Calculated properties

- V_O + F near the interface of a-Al2O3 on a-SiO2, 1.7 Å into the a-SiO2 from interface 1: TASK (remark: one site in one model; shallow levels aren't counted; includes a wider rearrangement of the stack) preferred charge state for a Fermi level at the valence band top of amorphous Al2O3 1 e, q(EF = E_CBM), a-Al2O3 -1 e